Relaxed structures from a DFT study of Cd on Si's site at the Frank partial of interstitial type in Si (Fd-3m)

They can include metastable forms and reference structures, such as a clean host or a free molecule. Learned potentials proposed many of the starting structures, and made any amorphous part.

The defect in the dipole's cell (CdSi623), relaxed in r2SCAN:
624
Lattice="20.0514 -20.3168 -0.0005 20.2121 20.3168 -0.0013 0 0 15.3992" pbc="T T T"
Si 25.354 -12.396 0.017
Si 18.649 -9.758 0.018
Si 14.118 -9.159 0.007
Si 20.899 -9.01 0.035
Si 14.136 -6.768 0.042
Si 25.567 6.792 0.031
Si 18.798 9.018 0.034
Si 25.581 9.184 -0.002
Si 21.046 9.77 0.013
Si 14.335 12.39 0.019
Si 25.37 -10.053 0.051
Si 27.655 -9.528 0.091
Si 27.652 -7.148 0.101
Si 20.928 -6.658 0.07
Si 29.909 -6.556 0.102
Si 23.21 -5.971 0.086
Si 16.372 -5.897 0.064
Si 29.953 -4.154 0.129
Si 23.262 -3.594 0.117
Si 16.387 -3.517 0.112
Si 25.559 -2.901 0.134
Si 11.8 -2.811 0.119
Si 18.667 -2.738 0.117
Si 21.045 2.749 0.112
Si 27.924 2.847 0.1
Si 23.324 3.53 0.098
Si 16.453 3.6 0.13
Si 23.334 5.912 0.054
Si 16.496 5.976 0.092
Si 9.775 6.558 0.125
Si 18.775 6.667 0.07
Si 12.039 7.139 0.111
Si 12.036 9.521 0.091
Si 14.322 10.048 0.053
Si 25.611 -0.485 0.208
Si 18.722 -0.367 0.178
Si 21.001 0.377 0.17
Si 14.165 2.892 0.16
Si 9.755 4.162 0.173
Si 27.904 0.34 0.319
Si 14.176 0.472 0.273
Si 11.913 -0.295 0.425
Si 8.294 -1.335 1.477
Si 6.006 -1.134 1.604
Si 33.776 -1.13 1.736
Si 5.945 1.127 1.661
Si 33.787 1.14 1.706
Si 31.557 1.514 1.655
Si 3.834 1.955 1.748
Si 37.785 1.978 1.742
Si 22.075 18.352 1.741
Si 19.724 -19.146 1.758
Si 17.551 -15.996 1.848
Si 6.383 -4.762 1.844
Si 8.502 -3.631 1.842
Si 35.878 -1.955 1.796
Si 22.126 16.01 1.84
Si 19.926 19.158 1.764
Si 24.113 -16.062 1.875
Si 19.747 -15.205 1.863
Si 26.439 -13.253 1.942
Si 13.1 -13.167 1.881
Si 19.751 -12.873 1.902
Si 15.279 -12.209 1.897
Si 21.986 -12.145 1.92
Si 15.282 -9.857 1.929
Si 10.81 -9.567 1.895
Si 17.509 -9.009 1.947
Si 10.856 -7.189 1.89
Si 33.349 -4.782 1.932
Si 35.634 -4.254 1.885
Si 31.222 3.765 1.895
Si 6.357 4.738 1.9
Si 33.337 4.837 1.864
Si 28.843 7.223 1.885
Si 22.196 9.031 1.94
Si 28.888 9.601 1.889
Si 24.423 9.892 1.92
Si 17.703 12.152 1.919
Si 24.43 12.249 1.886
Si 19.937 12.883 1.898
Si 26.612 13.229 1.866
Si 19.933 15.214 1.859
Si 28.739 -10.445 2.021
Si 22.012 -9.809 1.958
Si 24.288 -9.182 1.978
Si 30.999 -7.492 2.018
Si 24.315 -6.817 2.009
Si 17.527 -6.649 1.984
Si 26.596 -6.201 2.029
Si 12.979 -6.028 1.971
Si 19.79 -5.877 1.998
Si 12.969 -3.593 2.033
Si 19.826 -3.514 2.035
Si 22.119 -2.786 2.044
Si 15.231 -2.736 2.044
Si 24.488 2.751 2.024
Si 19.888 3.528 2.033
Si 26.742 3.618 2.013
Si 19.918 5.892 1.996
Si 26.726 6.055 1.959
Si 13.107 6.204 2.039
Si 22.181 6.669 1.976
Si 15.388 6.821 2.013
Si 8.692 7.493 2.035
Si 15.41 9.183 1.98
Si 17.684 9.816 1.956
Si 10.952 10.444 2.017
Si 13.26 13.222 1.961
Si 26.651 -3.792 2.057
Si 28.931 -3.139 2.095
Si 22.171 -0.41 2.084
Si 17.578 0.42 2.109
Si 24.457 0.351 2.115
Si 17.6 2.796 2.056
Si 10.789 3.155 2.133
Si 13.069 3.797 2.076
Si 15.309 -0.341 2.169
Si 28.882 -0.692 2.384
Si 10.871 0.718 2.426
Si 8.817 -0.065 3.341
Si 30.907 0.104 3.361
Si 5.025 -1.922 3.551
Si 32.557 -1.58 3.643
Si 7.139 1.596 3.584
Si 34.73 1.949 3.634
Si 20.743 -18.343 3.691
Si 2.869 -1.157 3.659
Si 36.87 -1.144 3.713
Si 2.831 1.156 3.671
Si 36.866 1.17 3.702
Si 18.947 18.349 3.711
Si 20.824 -16.001 3.784
Si 23.042 -15.264 3.803
Si 16.475 -15.22 3.785
Si 23.076 -12.95 3.842
Si 16.437 -12.898 3.819
Si 18.648 -12.094 3.833
Si 11.956 -10.22 3.824
Si 9.707 -6.535 3.805
Si 5.178 -4.211 3.759
Si 9.726 -4.146 3.79
Si 32.257 -3.872 3.825
Si 7.439 3.88 3.822
Si 29.957 4.214 3.813
Si 34.524 4.239 3.777
Si 29.979 6.592 3.815
Si 32.125 7.736 3.806
Si 25.58 9.186 3.847
Si 27.74 10.258 3.815
Si 21.049 12.112 3.826
Si 27.783 12.621 3.795
Si 23.261 12.923 3.807
Si 16.618 12.951 3.847
Si 23.223 15.244 3.77
Si 16.65 15.265 3.81
Si 18.865 16.007 3.787
Si 25.356 -12.393 3.867
Si 25.373 -10.05 3.901
Si 18.653 -9.754 3.869
Si 27.658 -9.522 3.941
Si 14.119 -9.157 3.857
Si 20.901 -9.007 3.886
Si 14.137 -6.767 3.893
Si 20.928 -6.656 3.92
Si 23.207 -5.969 3.936
Si 16.373 -5.896 3.913
Si 23.323 3.529 3.943
Si 23.333 5.912 3.902
Si 16.496 5.975 3.941
Si 18.774 6.667 3.918
Si 25.565 6.793 3.88
Si 18.798 9.018 3.883
Si 12.036 9.521 3.94
Si 21.046 9.77 3.862
Si 14.325 10.038 3.91
Si 14.343 12.375 3.882
Si 27.658 -7.139 3.952
Si 29.922 -6.556 3.959
Si 29.944 -4.158 3.996
Si 23.257 -3.593 3.968
Si 16.388 -3.516 3.96
Si 25.545 -2.884 3.986
Si 11.799 -2.811 3.969
Si 18.669 -2.738 3.963
Si 18.729 -0.366 4.019
Si 21.012 0.377 4.005
Si 21.045 2.749 3.958
Si 27.905 2.843 3.951
Si 14.165 2.892 4.009
Si 16.453 3.6 3.978
Si 9.754 4.161 4.023
Si 9.774 6.557 3.975
Si 12.039 7.139 3.96
Si 25.545 -0.46 4.089
Si 14.175 0.471 4.121
Si 27.802 0.32 4.218
Si 11.913 -0.296 4.273
Si 8.289 -1.335 5.327
Si 31.404 1.363 5.337
Si 6 -1.134 5.457
Si 5.934 1.127 5.516
Si 33.69 1.153 5.499
Si 19.769 -19.148 5.634
Si 35.851 -1.948 5.626
Si 33.745 -1.109 5.573
Si 3.82 1.954 5.606
Si 37.846 1.986 5.632
Si 22.092 18.348 5.603
Si 19.948 19.158 5.632
Si 24.11 -16.064 5.726
Si 17.566 -15.989 5.706
Si 19.758 -15.2 5.718
Si 13.083 -13.2 5.725
Si 15.266 -12.226 5.746
Si 10.809 -9.564 5.747
Si 10.856 -7.187 5.74
Si 6.382 -4.76 5.693
Si 35.628 -4.249 5.729
Si 8.501 -3.63 5.692
Si 31.194 3.661 5.694
Si 6.356 4.738 5.75
Si 33.311 4.791 5.703
Si 28.832 7.239 5.743
Si 28.883 9.613 5.745
Si 24.428 12.252 5.736
Si 26.611 13.231 5.715
Si 19.939 15.212 5.715
Si 22.131 16.007 5.693
Si 26.438 -13.253 5.792
Si 19.757 -12.869 5.755
Si 21.99 -12.143 5.771
Si 15.275 -9.87 5.779
Si 22.012 -9.808 5.808
Si 24.287 -9.182 5.828
Si 17.504 -9.016 5.797
Si 17.522 -6.654 5.834
Si 12.979 -6.027 5.821
Si 19.784 -5.881 5.848
Si 33.334 -4.736 5.75
Si 19.917 5.892 5.845
Si 26.718 6.058 5.81
Si 22.179 6.669 5.823
Si 22.195 9.032 5.789
Si 15.413 9.177 5.834
Si 17.686 9.813 5.808
Si 24.421 9.895 5.768
Si 17.708 12.149 5.773
Si 19.941 12.88 5.751
Si 13.254 13.253 5.794
Si 28.74 -10.444 5.87
Si 31.001 -7.495 5.871
Si 24.311 -6.819 5.858
Si 26.591 -6.202 5.878
Si 26.63 -3.794 5.905
Si 12.969 -3.592 5.883
Si 19.819 -3.518 5.885
Si 22.107 -2.788 5.895
Si 15.232 -2.736 5.893
Si 22.133 -0.411 5.945
Si 17.599 2.795 5.903
Si 24.472 2.751 5.878
Si 19.886 3.527 5.88
Si 26.729 3.619 5.863
Si 13.07 3.797 5.925
Si 13.107 6.203 5.888
Si 15.39 6.817 5.866
Si 8.692 7.494 5.885
Si 10.955 10.441 5.868
Si 28.907 -3.149 5.95
Si 15.31 -0.341 6.015
Si 17.579 0.419 5.953
Si 24.398 0.354 5.981
Si 10.79 3.154 5.982
Si 28.825 -0.705 6.221
Si 10.875 0.717 6.275
Si 8.822 -0.065 7.188
Si 30.862 0.078 7.171
Si 5.029 -1.924 7.409
Si 7.145 1.597 7.43
Si 34.656 1.944 7.45
Si 32.531 -1.585 7.481
Si 2.873 -1.158 7.522
Si 2.831 1.155 7.543
Si 36.807 1.171 7.527
Si 20.743 -18.345 7.577
Si 20.826 -16.002 7.641
Si 16.465 -15.226 7.634
Si 5.18 -4.213 7.612
Si 9.726 -4.144 7.639
Si 36.837 -1.143 7.553
Si 29.964 4.179 7.633
Si 34.509 4.235 7.622
Si 29.985 6.57 7.649
Si 27.78 12.628 7.646
Si 23.225 15.243 7.624
Si 18.859 16.01 7.634
Si 18.923 18.353 7.558
Si 23.043 -15.265 7.656
Si 23.075 -12.951 7.694
Si 16.43 -12.904 7.668
Si 25.355 -12.395 7.718
Si 18.643 -12.099 7.682
Si 11.956 -10.228 7.671
Si 18.649 -9.758 7.719
Si 14.117 -9.162 7.707
Si 20.897 -9.011 7.735
Si 14.135 -6.77 7.743
Si 9.706 -6.532 7.654
Si 32.249 -3.877 7.669
Si 7.441 3.881 7.67
Si 25.557 6.798 7.728
Si 32.123 7.724 7.652
Si 18.8 9.017 7.736
Si 25.576 9.19 7.696
Si 21.047 9.768 7.714
Si 27.733 10.268 7.666
Si 21.051 12.11 7.679
Si 14.337 12.393 7.718
Si 23.262 12.922 7.66
Si 16.615 12.955 7.694
Si 16.644 15.27 7.657
Si 25.372 -10.052 7.751
Si 27.656 -9.524 7.79
Si 27.654 -7.143 7.8
Si 20.923 -6.66 7.77
Si 29.917 -6.562 7.808
Si 23.202 -5.973 7.785
Si 16.37 -5.899 7.763
Si 29.936 -4.165 7.841
Si 23.244 -3.597 7.818
Si 16.385 -3.519 7.811
Si 25.529 -2.888 7.836
Si 11.801 -2.81 7.818
Si 18.664 -2.74 7.815
Si 21.035 2.75 7.809
Si 27.894 2.835 7.795
Si 23.31 3.534 7.794
Si 16.455 3.597 7.829
Si 23.326 5.915 7.753
Si 16.498 5.971 7.791
Si 9.775 6.558 7.824
Si 18.776 6.665 7.77
Si 12.04 7.138 7.809
Si 12.038 9.519 7.789
Si 14.323 10.049 7.753
Si 25.514 -0.464 7.932
Si 18.71 -0.368 7.873
Si 20.982 0.377 7.861
Si 14.167 2.892 7.859
Si 9.755 4.161 7.872
Si 14.18 0.471 7.97
Si 11.917 -0.295 8.123
Si 27.768 0.31 8.055
Si 31.383 1.368 9.129
Si 8.3 -1.335 9.177
Si 6.012 -1.134 9.308
Si 33.662 1.152 9.347
Si 33.714 -1.109 9.423
Si 5.954 1.126 9.366
Si 19.698 -19.147 9.492
Si 6.384 -4.761 9.546
Si 8.504 -3.63 9.543
Si 35.826 -1.944 9.475
Si 3.845 1.956 9.457
Si 37.749 1.974 9.493
Si 31.182 3.659 9.535
Si 22.125 16.009 9.543
Si 22.069 18.351 9.454
Si 19.917 19.157 9.486
Si 24.115 -16.061 9.577
Si 17.548 -16 9.557
Si 19.745 -15.208 9.568
Si 26.44 -13.253 9.642
Si 13.079 -13.207 9.576
Si 19.747 -12.877 9.605
Si 15.261 -12.231 9.595
Si 21.982 -12.149 9.622
Si 15.272 -9.873 9.629
Si 10.808 -9.567 9.592
Si 17.501 -9.019 9.647
Si 10.856 -7.189 9.588
Si 33.33 -4.74 9.595
Si 35.623 -4.247 9.577
Si 6.359 4.739 9.6
Si 33.304 4.782 9.555
Si 28.832 7.231 9.576
Si 22.195 9.031 9.642
Si 28.883 9.607 9.585
Si 24.422 9.893 9.621
Si 17.704 12.153 9.623
Si 24.43 12.25 9.588
Si 19.938 12.883 9.6
Si 13.252 13.25 9.641
Si 26.612 13.231 9.569
Si 19.932 15.214 9.564
Si 28.739 -10.445 9.719
Si 22.006 -9.814 9.658
Si 24.282 -9.188 9.677
Si 31.001 -7.503 9.718
Si 24.304 -6.825 9.706
Si 17.519 -6.657 9.685
Si 26.584 -6.212 9.727
Si 12.979 -6.029 9.671
Si 19.781 -5.884 9.699
Si 26.618 -3.806 9.749
Si 12.969 -3.593 9.733
Si 19.814 -3.521 9.736
Si 22.102 -2.791 9.746
Si 15.231 -2.736 9.744
Si 24.461 2.752 9.723
Si 19.887 3.527 9.735
Si 26.714 3.626 9.7
Si 19.918 5.891 9.698
Si 26.714 6.061 9.653
Si 13.108 6.203 9.738
Si 22.179 6.668 9.678
Si 15.39 6.818 9.712
Si 8.693 7.493 9.734
Si 15.412 9.18 9.677
Si 17.685 9.816 9.658
Si 10.955 10.436 9.716
Si 28.892 -3.163 9.79
Si 22.113 -0.413 9.791
Si 17.577 0.419 9.812
Si 24.369 0.353 9.82
Si 17.599 2.795 9.757
Si 10.791 3.155 9.832
Si 13.071 3.797 9.775
Si 15.309 -0.341 9.87
Si 28.792 -0.717 10.029
Si 10.879 0.718 10.125
Si 30.826 0.068 10.944
Si 8.828 -0.067 11.04
Si 5.031 -1.924 11.253
Si 32.495 -1.592 11.337
Si 7.154 1.596 11.284
Si 20.746 -18.345 11.4
Si 2.875 -1.158 11.362
Si 36.795 -1.148 11.416
Si 2.834 1.154 11.375
Si 36.708 1.165 11.41
Si 34.514 1.9 11.373
Si 18.892 18.355 11.413
Si 20.824 -16.003 11.487
Si 23.041 -15.265 11.504
Si 16.446 -15.243 11.485
Si 23.074 -12.952 11.543
Si 16.417 -12.918 11.518
Si 18.633 -12.107 11.532
Si 11.955 -10.225 11.519
Si 9.707 -6.536 11.504
Si 5.179 -4.212 11.461
Si 9.727 -4.146 11.49
Si 32.242 -3.889 11.514
Si 7.443 3.881 11.521
Si 29.948 4.196 11.468
Si 34.486 4.206 11.48
Si 29.981 6.581 11.489
Si 32.12 7.728 11.499
Si 25.581 9.185 11.548
Si 27.74 10.256 11.516
Si 21.05 12.111 11.528
Si 27.784 12.619 11.496
Si 23.261 12.922 11.509
Si 16.611 12.958 11.545
Si 23.223 15.243 11.471
Si 16.637 15.274 11.509
Si 18.852 16.011 11.484
Si 25.354 -12.397 11.567
Si 25.37 -10.054 11.6
Si 18.644 -9.765 11.569
Si 27.654 -9.529 11.64
Si 14.116 -9.161 11.556
Si 20.893 -9.016 11.585
Si 27.652 -7.149 11.648
Si 14.135 -6.77 11.592
Si 20.92 -6.665 11.62
Si 23.199 -5.978 11.635
Si 16.371 -5.898 11.614
Si 27.877 2.852 11.629
Si 23.332 5.912 11.606
Si 16.496 5.975 11.641
Si 18.775 6.666 11.62
Si 25.564 6.793 11.582
Si 18.798 9.018 11.584
Si 12.037 9.519 11.64
Si 21.046 9.77 11.564
Si 14.323 10.041 11.598
Si 14.337 12.381 11.561
Si 29.916 -6.576 11.653
Si 29.932 -4.184 11.674
Si 23.243 -3.603 11.668
Si 16.386 -3.518 11.662
Si 25.53 -2.9 11.684
Si 11.801 -2.811 11.669
Si 18.666 -2.739 11.667
Si 18.719 -0.368 11.73
Si 20.997 0.377 11.723
Si 21.042 2.749 11.664
Si 14.166 2.892 11.71
Si 23.32 3.531 11.651
Si 16.454 3.6 11.68
Si 9.756 4.162 11.723
Si 9.776 6.558 11.674
Si 12.04 7.138 11.659
Si 25.48 -0.48 11.758
Si 27.705 0.336 11.828
Si 14.178 0.472 11.823
Si 11.916 -0.295 11.974
Si 31.098 1.338 12.939
Si 8.297 -1.337 13.027
Si 6.009 -1.134 13.155
Si 5.948 1.126 13.211
Si 19.728 -19.15 13.315
Si 35.758 -1.927 13.336
Si 33.605 -1.149 13.335
Si 33.425 1.11 13.272
Si 3.837 1.955 13.298
Si 37.789 1.973 13.304
Si 22.079 18.349 13.293
Si 19.931 19.156 13.318
Si 24.113 -16.063 13.425
Si 17.55 -16.001 13.402
Si 19.746 -15.206 13.415
Si 13.068 -13.208 13.425
Si 15.254 -12.234 13.445
Si 10.81 -9.568 13.443
Si 10.856 -7.19 13.439
Si 6.384 -4.763 13.394
Si 33.332 -4.769 13.435
Si 35.613 -4.239 13.428
Si 8.503 -3.632 13.392
Si 31.146 3.648 13.37
Si 6.358 4.738 13.449
Si 33.282 4.779 13.398
Si 28.846 7.221 13.436
Si 28.888 9.599 13.44
Si 24.43 12.249 13.437
Si 19.937 12.883 13.449
Si 26.613 13.228 13.417
Si 19.931 15.215 13.411
Si 22.126 16.008 13.391
Si 26.439 -13.254 13.491
Si 19.749 -12.875 13.452
Si 21.985 -12.146 13.47
Si 15.271 -9.874 13.478
Si 22.01 -9.811 13.507
Si 24.286 -9.184 13.527
Si 17.5 -9.019 13.497
Si 17.521 -6.656 13.535
Si 12.979 -6.028 13.52
Si 19.784 -5.883 13.549
Si 19.918 5.892 13.547
Si 26.726 6.056 13.508
Si 22.18 6.669 13.527
Si 22.196 9.031 13.491
Si 15.41 9.183 13.529
Si 17.684 9.816 13.506
Si 24.423 9.892 13.47
Si 17.703 12.151 13.47
Si 13.251 13.23 13.481
Si 28.737 -10.447 13.569
Si 30.996 -7.502 13.571
Si 24.312 -6.82 13.556
Si 26.595 -6.207 13.576
Si 26.645 -3.796 13.598
Si 12.969 -3.593 13.583
Si 19.82 -3.518 13.587
Si 28.931 -3.139 13.608
Si 22.111 -2.789 13.599
Si 15.231 -2.736 13.594
Si 24.483 2.749 13.581
Si 17.599 2.796 13.607
Si 19.887 3.528 13.585
Si 26.74 3.618 13.567
Si 13.07 3.798 13.625
Si 13.107 6.204 13.588
Si 15.388 6.821 13.563
Si 8.691 7.492 13.584
Si 10.952 10.437 13.567
Si 28.812 -0.677 13.694
Si 22.146 -0.412 13.655
Si 15.308 -0.341 13.72
Si 24.422 0.349 13.69
Si 17.577 0.42 13.662
Si 10.79 3.155 13.682
Si 10.876 0.718 13.975
Si 8.823 -0.066 14.889
Si 5.029 -1.924 15.101
Si 7.148 1.597 15.131
Si 34.589 1.934 15.125
Si 20.746 -18.345 15.241
Si 2.873 -1.158 15.207
Si 36.816 -1.146 15.24
Cd 30.762 0.078 15.168
Si 2.834 1.154 15.222
Si 36.758 1.169 15.203
Si 18.908 18.356 15.242
Si 20.824 -16.003 15.334
Si 16.45 -15.233 15.328
Si 5.179 -4.213 15.309
Si 9.726 -4.146 15.339
Si 32.522 -1.731 15.305
Si 34.488 4.228 15.315
Si 27.784 12.62 15.346
Si 23.223 15.243 15.32
Si 18.853 16.012 15.331
Si 23.042 -15.265 15.352
Si 23.074 -12.952 15.392
Si 16.425 -12.908 15.364
Si 18.639 -12.1 15.38
Si 11.957 -10.223 15.37
Si 9.707 -6.536 15.354
Si 32.283 -3.992 15.394
Si 7.441 3.881 15.371
Si 29.993 4.173 15.357
Si 29.997 6.565 15.352
Si 32.125 7.731 15.356
Si 27.74 10.256 15.365
Si 21.049 12.111 15.376
Si 23.261 12.922 15.358
Si 16.612 12.957 15.39
Si 16.638 15.272 15.352
